Calculated properties

When CsSbP2O8 (P-3) (-0.8% uniaxial strain along [0001]) is calculated with GGA-PBEsol, the harmonic average of the effective mass of holes over crystal directions is 2.276 m0, the strain energy is 0.199 meV per atom and the uniaxial stress σ (positive in tension) is -0.260 GPa.